Calculated properties

| Formula | Space group | Functional | Remark | E_mix (ref. Al4CO4 and Al4CS4, both Cmc21) [meV/atom] |
|---|---|---|---|---|
| Al4CO2S2 | Cmc21, No. 36 | DFT-PBEsol | doubtful: the cell and its end members may not have kept one structure | 108.7 |